1. PbSi7 (R3m, No. 160): PET-OMAD-S (machine-learned potential) enthalpy of formation 0.18 eV per atom
2. rock-salt InSe (Fm-3m, No. 225): PBE enthalpy of formation -0.44 eV per atom [lab value: InSe (phase not stated): formation enthalpy -118 kJ/mol (298.15 K)]
3. Zn4HgSnS6 (P-3m1, No. 164): PET-OMat-S (machine-learned potential) enthalpy of formation -0.37 eV per atom
4. ordered GaTe0.5Se0.5 (R3m, No. 160): revPBE+D3(BJ) enthalpy of formation -0.39 eV per atom
5. Pd2Ni2GeSi3 (Pm, No. 6): MACE-MPA-0 (machine-learned potential) enthalpy of formation -0.48 eV per atom
6. β-Y2Si2O7 (C2/m, No. 12): PBE enthalpy of formation -3.23 eV per atom
7. SnPbSeTe (P4/mmm, No. 123): PET-MAD-S 1.6 (machine-learned potential) enthalpy of formation -0.43 eV per atom
8. Sr2PbTiO6 (I4/m, No. 87): PBEsol enthalpy of formation -2.49 eV per atom